DFT results

Task: estimate the Slack's formula on r²SCAN's elastic constants result for Y₂O₂(O₂) [C2/m].
Answer: lattice thermal conductivity at 300 K by Slack's formula 5.0 W/(m K)

Task: estimate the Boltzmann equation in r²SCAN result for Li2ZnSnTe4 [I-42m].
Answer: share of the lattice thermal conductivity that is tunnelling between modes at 300 K by the Boltzmann equation in r2SCAN 0.94 %, ratio of the best direction's lattice thermal conductivity to the worst's at 300 K by the Boltzmann equation in r2SCAN 2.14, lattice thermal conductivity in its worst direction at 300 K by the Boltzmann equation in r2SCAN 3.75 W/(m K), mean width of the phonons, as a share of their frequency, at 300 K by the Boltzmann equation in r2SCAN 1.26 % and mean lattice thermal conductivity in r2SCAN at 300 K 6.59 W/(m K)

Q: What does HSE06 with spin-orbit coupling where it matters, over all directions give for Si₂Se [Cmcm]?
A: The electron effective mass is 0.32 m_e.

Task: estimate the DFT-r2SCAN result for ScHf₃N [P3m1].
Answer: shear modulus 68 GPa and Young's modulus 173 GPa

Task: estimate the Boltzmann equation in r²SCAN+U result for MnAl2O4 spinel [Fd-3m].
Answer: share of the lattice thermal conductivity that is tunnelling between modes at 300 K by the Boltzmann equation in r2SCAN+U 3.66 % and mean width of the phonons, as a share of their frequency, at 300 K by the Boltzmann equation in r2SCAN+U 1.09 %

Q: What does r²SCANh give for BaSmCuS₃ [Cmcm]?
A: The volume is 23.9 Å³/atom.

Q: What does DFT-r2SCAN give for a (101)-oriented surface of Mn₃O₅(OH) [Pnma]?
A: The surface energy is 0.60 J/m2.

Task: estimate the Boltzmann equation in r²SCAN+rVV10 result for MgBe2Te3 [Cc].
Answer: share of the lattice thermal conductivity that is tunnelling between modes at 300 K by the Boltzmann equation in r2SCAN 0.72 %, ratio of the best direction's lattice thermal conductivity to the worst's at 300 K by the Boltzmann equation in r2SCAN 1.09, lattice thermal conductivity in its worst direction at 300 K by the Boltzmann equation in r2SCAN 14.66 W/(m K), mean width of the phonons, as a share of their frequency, at 300 K by the Boltzmann equation in r2SCAN 0.53 % and mean lattice thermal conductivity at 300 K by the Boltzmann equation in r2SCAN 15.46 W/(m K)